Simulation summary

Formula  Symmetry  Case  Method  Remark  Result
Ge4Hf3Ta4Ti  #107  -  DFT-PBEsol  -  DOS near EF (about ±0.4 eV) 0.438 states/eV per atom; highest zone-center phonon frequency of the computed cell 253.6 1/cm; enthalpy of mixing ΔH_mix from the P4/nmm end members HfTaGe and TiTaGe 8.318 meV/atom
PdSc3  #71  -  DFT-PBEsol  -  DOS near EF (about ±0.4 eV) 1.048 states/eV per atom; highest zone-center phonon frequency of the computed cell 241.4 1/cm
S2ScY  #8  -  DFT-r2SCAN  -  DOS near EF (about ±0.4 eV) 0.324 states/eV per atom; highest zone-center phonon frequency of the computed cell 343.1 1/cm
Al5Ru  #140  -  TM  -  DOS near EF (about ±0.4 eV) 0.451 states/eV per atom
Fe3GaSi2  #191  -  DFT-r2SCAN  -  DOS near EF (about ±0.4 eV) 0.349 states/eV per atom; highest spin magnetic moment among all atomic sites 2.030 μB
Mo2NbSi8W  #123  -  rev-vdW-DF2  -  DOS near EF (about ±0.4 eV) 0.207 states/eV per atom
AuCaSb  F-43m  -  r2SCAN-L  -  DOS near EF (about ±0.4 eV) 0.087 states/eV per atom
Hf2In3Mg6Zr  #12  pressure: 8 GPa  DFT-HSE06  -  DOS near EF (about ±0.4 eV) 0.332 states/eV per atom
Zn2Si  Fm-3m  -  DFT-PBEsol  doubtful  DOS near EF (about ±0.4 eV) 0.267 states/eV per atom
AlB8Cd3  #191  -  DFT-HSE06  -  DOS near EF (about ±0.4 eV) 0.154 states/eV per atom
Hf2NbRh6Zn3  #71  uniaxial strain ∥ [010]: -2.25%, transverse dimensions constant  DFT (LDA)  -  DOS near EF (about ±0.4 eV) 0.449 states/eV per atom
Cu3Sn  #221  -  DFT-r2SCAN  -  DOS near EF (about ±0.4 eV) 0.274 states/eV per atom; highest zone-center phonon frequency of the computed cell 219.8 1/cm
La3PS2  #12  -  BEEF-vdW  -  DOS near EF (about ±0.4 eV) 0.538 states/eV per atom
BaCuGeSn2  #107  -  TM  -  DOS near EF (about ±0.4 eV) 0.264 states/eV per atom; enthalpy of mixing ΔH_mix from the I4mm end members BaCuSn3 and BaCuGe3 4.962 meV/atom
Mg2NbPd3  #123  -  DFT-PBEsol  -  DOS near EF (about ±0.4 eV) 0.445 states/eV per atom
CrIr6Ti  #123  -  DFT-HSE06  -  DOS near EF (about ±0.4 eV) 0.591 states/eV per atom; spin polarization around the Fermi energy 22.14 %; highest spin magnetic moment among all atomic sites 2.715 μB